Simulation summary

an O vacancy holding one H in amorphous In-Ga-Zn oxide (In:Ga:Zn = 1:3:2) was studied in DFT (r2SCAN) (remark: a learned potential made the glass; not checked against measurements; the RPA puts such levels lower in energy; some of its traps are shallow in r2SCAN, and may ionise in a larger cell), where its standard deviation over sites of the Fermi level at which charge states +1 and -1 have equal formation energy equals 0.31 eV and its σ of ε(+1/-1) over sites, after any downhill hop at each charge equals 0.27 eV.
Within ωB97M-V/SMD//B3LYP-D4 with no outer waters, the aqueous conversion of [Hg(NH3)(H2O)5]²⁺ (distorted octahedral, singlet) to [Hg(NH3)(H2O)4]²⁺ (trigonal bipyramidal, singlet) (balanced by liquid water) (remark: not checked against measurements) is found to have a standard-state Gibbs free energy change (25 °C) of 0.6 kJ/mol.
interstitial H near the interface of HfO2/SiO2 on Si(110) (1.7 Å into the amorphous SiO2 from interface 4, the lower (110) face of Si against SiO2, bonded to 1 O at charge +1, bonded to 2 Hf at charge -1) was studied in hybrid DFT (HSE06) (remark: one site in one model; shallow levels aren't counted; its depth differs with its charge), where its stable charge state at the Si VBM equals 1 e and its stable charge state with the Fermi level at the conduction band minimum of Si equals -1 e.
The point defect C_Si in PtSi [Pnma, orthorhombic] was studied in PBEsol + defect scattering theory (remark: not checked against measurements; the crystal distorts easily, so it may depend on the cell), where its Δρ0,avg/c in the dilute limit equals 20.4 μΩ cm per at.%, its residual resistivity increase per at.% of defects along [100], dilute limit equals 20.1 μΩ cm per at.%, its b-axis residual resistivity per atomic percent in the dilute limit equals 19.2 μΩ cm per at.% and its c-axis residual resistivity per atomic percent in the dilute limit equals 21.7 μΩ cm per at.%.